Calculated properties

DFT-LDA run on monoclinic Ag5Cu3 (space group #8), neutral Ag vacancy (site 2 of 4), 32-atom host supercell finished: density of electronic states g(E) within roughly 0.4 eV on either side of the Fermi level = 0.287 states/eV per atom
r2SCAN+SOC run on monoclinic Sr2PdAg (space group #11) finished: density of electronic states g(E) within roughly 0.2 eV on either side of the Fermi level = 0.466 states/eV per atom
MS1 run on orthorhombic Ru2CuAl3 (space group #51) finished: calculated band gap = 0.00 eV
hybrid DFT (HSE06) run on (110)-oriented tetragonal Sc2NiAg surface (space group #123), 4.5 Å thick (remark: doubtful: it includes the strain energy of another functional's geometry) finished: γ_surf = 1.16 J m-2